{"formula": "LiInS2", "sg": "R-3m", "xc": "the Wannier-Mott model (on r2SCAN's masses and permittivity)", "Wannier-Mott exciton binding energy [eV]": 0.102, "Wannier-Mott exciton radius [Å]": 11.9}